{"formula": "P3121 GaAsO4(0001) on P63/mmc MoTe2(0001)", "xc": "r2SCAN+rVV10", "work per unit area to separate the interface into two free surfaces [J m⁻²]": 0.373, "shortest interatomic distance across the interface [angstrom]": 3.01, "interface dipole [eV]": 0.874}
{"formula": "orthorhombic MgSiN2 (010)/tetragonal BaMoO4 (101)", "xc": "r2SCAN+rVV10", "work per unit area to separate the interface into two free surfaces [J m⁻²]": 1.08, "shortest interatomic distance across the interface [angstrom]": 1.65, "interface dipole [eV]": 2.34}
{"formula": "Pmc21 AlInN2(010) [wurtzite (10-10)] on C2/c BiVO4(010)", "xc": "r2SCAN+rVV10", "work per unit area to separate the interface into two free surfaces [J m⁻²]": 1.44, "shortest interatomic distance across the interface [angstrom]": 2.16, "interface dipole [eV]": -1.06}
{"formula": "trigonal ZrSe2 (0001)/rhombohedral Sb2Te3 (0001)", "xc": "r2SCAN+rVV10", "work per unit area to separate the interface into two free surfaces [J m⁻²]": 0.267, "shortest interatomic distance across the interface [angstrom]": 3.57, "interface dipole [eV]": 0.544}
{"formula": "P213 RhSi(100) on Pmmn Ag3Sn(001)", "xc": "r2SCAN+rVV10", "work per unit area to separate the interface into two free surfaces [J m⁻²]": 1.87, "shortest interatomic distance across the interface [angstrom]": 2.59, "Φ(RhSi) − Φ(Ag3Sn) [eV]": 0.102}
{"formula": "cubic Nb3Pt (110)/hexagonal WC (10-10)", "xc": "r2SCAN+rVV10", "work per unit area to separate the interface into two free surfaces [J m⁻²]": 5.56, "shortest interatomic distance across the interface [angstrom]": 2.06, "Φ(Nb3Pt) − Φ(WC) [eV]": -1.41}
{"formula": "P4/mmm TiAl(110) on P42/nmc HfO2(001)", "xc": "r2SCAN+rVV10", "remark": "this method failed a lab check: work of separation", "work per unit area to separate the interface into two free surfaces [J m⁻²]": 1.73}
{"formula": "Rh (001)/rock salt-type VN (110)", "xc": "r2SCAN+rVV10", "reversible work per unit area to separate the interface into two free surfaces [J m⁻²]": 4.08, "adhesion work (no more than twice the surface energy of the metal) [J m⁻²]": 4.08, "wetting angle [degrees]": 70.9, "interface spacing [angstrom]": 1.72}
{"formula": "3C-Ag (100)/rhombohedral KLaS2 (10-14)", "xc": "r2SCAN+rVV10", "remark": "this method failed a lab check: work of separation", "work per unit area to separate the interface into two free surfaces [J m⁻²]": 0.735}
{"formula": "chalcopyrite AgGaTe2 (101)/cubic GaP (110)", "xc": "r2SCAN+rVV10", "work per unit area to separate the interface into two free surfaces [J m⁻²]": 0.533, "shortest interatomic distance across the interface [angstrom]": 2.42, "interface dipole [eV]": -0.228}
{"formula": "Fddd TiGe2(010) on Fd-3m PrMg2(100)", "xc": "r2SCAN+rVV10", "work per unit area to separate the interface into two free surfaces [J m⁻²]": 2.32, "shortest interatomic distance across the interface [angstrom]": 2.64, "Φ(TiGe2) − Φ(PrMg2) [eV]": 1.54}
{"formula": "post-perovskite CaPtO3 (010)/hexagonal WS2 (0001)", "xc": "r2SCAN+rVV10", "work per unit area to separate the interface into two free surfaces [J m⁻²]": 0.637, "shortest interatomic distance across the interface [angstrom]": 2.81, "interface dipole [eV]": -2.57}